DFT results

TiMo2Sb (space group Ama2)
functional: revTPSS
density of states within about 0.2 eV of the Fermi level: 0.545 states/eV per atom

Ru8Ga (space group I4/mmm, No. 139), on the lattice of Cu8Ga
functional: HSE
density of states within about 0.2 eV of the Fermi level: 0.506 states/eV per atom

Hf3NbAl2 (space group P-3m1, No. 164)
functional: WC
density of states within about 0.2 eV of the Fermi level: 0.889 states/eV per atom

Heusler MnCo2Ti (space group Fm-3m, No. 225), on the lattice of MnCo2Sn
functional: GGA-PBEsol
density of states within about 0.2 eV of the Fermi level: 0.524 states/eV per atom
mean Fermi velocity: 2.981 10⁵ m/s
spin polarisation near the Fermi level: 64.62 %
largest spin moment on one atom: 3.156 μB

Sc2AgGa (space group Fm-3m, No. 225)
functional: r²SCAN
remark: doubtful: the average over energy may be far from the value at the Fermi level itself, and can even change the other way
density of states within about 0.2 eV of the Fermi level: 0.627 states/eV per atom

Ni7Cu (space group Fm-3m), on the lattice of Pd7Cu
functional: GGA-PBEsol
remark: doubtful
density of states within about 0.2 eV of the Fermi level: 1.986 states/eV per atom

CuAl2-type Zr2Ni
functional: rVV10
density of states within about 0.2 eV of the Fermi level: 1.109 states/eV per atom

TiTaNb2Mo4 (space group R-3m)
functional: GGA-PBEsol
density of states within about 0.2 eV of the Fermi level: 0.902 states/eV per atom
shear modulus (Hill average): 61.18 GPa
Young's modulus (Hill average): 168.2 GPa
elastic constant C11: 300.1 GPa
elastic constant C12: 179.0 GPa
elastic constant C13: 190.0 GPa

HfNb2TaN4 (space group P3m1, No. 156)
functional: MS0
density of states within about 0.2 eV of the Fermi level: 0.175 states/eV per atom

RuSn2 (space group I4/mcm, No. 140), -1.6% biaxial strain in the (100) plane
functional: r²SCAN
density of states within about 0.2 eV of the Fermi level: 0.616 states/eV per atom
energy relative to the unstrained cell: 8.112 meV/atom
mean in-plane stress, positive in tension: -4.269 GPa

CoSn (space group P63/mmc, No. 194)
functional: GGA-PBEsol
density of states within about 0.2 eV of the Fermi level: 0.996 states/eV per atom
mean Fermi velocity: 3.141 10⁵ m/s

Ru2Pt (space group Immm)
functional: HSE
density of states within about 0.2 eV of the Fermi level: 0.575 states/eV per atom
mean Fermi velocity: 6.441 10⁵ m/s